First-principles data

Task: estimate the r2SCAN+D3(BJ)-ATM result for tetragonal Ba$_4$Sc$_2$TaSnO$_{12}$ (I4/mmm).
Answer: density of states within about 0.4 eV of the Fermi level 0.518 states/eV per atom and energy of mixing from Ba2ScSnO6 and Ba2ScTaO6 in the P4/mmm structure -18.20 meV/atom

Task: estimate the DFT (r2SCAN) result for cubic cesium sodium titanium bromide (Cs$_2$NaTiBr$_6$) (Fm$\bar{3}$m).
Answer: volume 33 Å³/atom

Task: estimate the PET-OMAD-S (machine-learned potential) result for tetragonal titanium tungsten silicide (Ti$_2$WSi$_2$) (P4/mbm).
Answer: formation energy -0.8 eV/atom

Task: estimate the DFT (r2SCAN) result for the (110) surface plane of tetragonal intermetallic MgSc$_2$Ni (P4/mmm) (6.8 Å slab).
Answer: work function 3.4 eV

Task: estimate the r2SCAN-L result for monoclinic intermetallic Sc$_3$Au$_2$Al$_4$ (C2/m).
Answer: density of states within about 0.4 eV of the Fermi level 0.567 states/eV per atom

Q: What does DFT-PBEsol give for a (11$\bar{2}$0) slab of barium molybdenum fluoride (BaMoF$_6$) (around 11 Å in thickness, indices relative to the ordered structure's axes, outermost F exchanged for Cl)?
A: The mean distance to the nearest neighbour is 2.109 Å, the height between the outermost atoms is 11.46 Å and the distance from a replaced site to the nearest atom of the rest of the film is 2.321 Å.

Task: estimate the DFT (r2SCAN) result for the (001) surface plane of monoclinic intermetallic Au$_3$CuIn (P2$_1$/c) (12.5 Å slab).
Answer: surface energy 0.9 J/m2

Task: estimate the r2SCAN+SOC result for a neutral Ti-on-Nb antisite in TiNbGaC (P-6m2) (32-atom cell).
Answer: density of states within about 0.4 eV of the Fermi level 0.313 states/eV per atom

Task: estimate the DFT-PBEsol result for the Hg$_\text{Zn}$ defect (site 3 of 3) in tetragonal intermetallic CaZn$_{11}$ (I4$_1$/amd) (site fraction 1/22).
Answer: density of states within about 0.4 eV of the Fermi level 0.199 states/eV per atom

Task: estimate the r2SCAN+D3(BJ) result for trigonal Hf$_4$S$_4$SeTe$_3$ (P3m1).
Answer: density of states within about 0.4 eV of the Fermi level 0.225 states/eV per atom

Task: estimate the PBEsol+DMFT result for the In$_\text{Ti}$ defect in monoclinic titanium manganese selenide (Ti$_2$MnSe$_6$) (C2/m) (site fraction 1/6).
Answer: largest lasting moment of a d shell in the paramagnet 3.121 μB and largest instantaneous moment of a d shell 3.358 μB

Q: What does DFT-PBEsol give for tetragonal intermetallic MgTiZn (P4/nmm) (remark: without LO-TO splitting)?
A: The highest zone-center phonon frequency is 270 cm-1.